Ag2CdSiSe2Te2 (space group Fmm2) was studied in GGA-PBEsol, where its formation energy equals -0.2 eV per atom. AgNa2CsO2 (space group I4/mmm, no. 139) was studied in MS0, where its formation energy equals -1.1 eV per atom.